[HSE06+D3] BaLa2SBr4 [I4/mcm]: magnetic moment per atom = 0.0 Bohr magnetons per atom
[DFT (PBE)] MnBa2NaH6 [#225]: volume per atom = 13 Å3/atom